DFT results

Cs2HfCl6 (space group Fm-3m) was studied in r2SCAN+rVV10, where its enthalpy of formation equals -2.41 eV per atom.